DFT results

the reaction (CH3)3CNH* → (CH3)3CN* + H* on Mo(321) by optB88-vdW//rev-vdW-DF2 (remark: the same calculation in rev-vdW-DF2 missed its lab check) => activation energy from the adsorbed reactant 0.93 eV
the reaction CCOH* → CCO* + H* on Ru(10-15) by RPBE//rev-vdW-DF2 => activation energy from the adsorbed reactant 1.27 eV